r2SCAN run on MgVO2 in R-3m finished: maximum local magnetic moment = 2.09 μB, μ_0M_s = 0.00 T, energetic preference for ferromagnetism over the lowest-lying alternative ordering = -343 meV per magnetic atom
r2SCAN run on Y2Sc3Ni3 in C2/m (remark: the magnetic order is undecided) finished: maximum local magnetic moment = 0.10 μB, μ_0M_s = 0.06 T, Fermi-level spin polarization magnitude = 5 %
r2SCAN run on monoclinic PtHfIrO6 in No. 14 finished: maximum local magnetic moment = 0.07 μB, μ_0M_s = 0.02 T, Fermi-level spin polarization magnitude = 11 %
r2SCAN run on orthorhombic Li2Cu2O3 in No. 40 (remark: the magnetic order is undecided) finished: maximum local magnetic moment = 0.47 μB, μ_0M_s = 0.10 T, Fermi-level spin polarization magnitude = 70 %, energetic preference for ferromagnetism over the lowest-lying alternative ordering = 0.0 meV per magnetic atom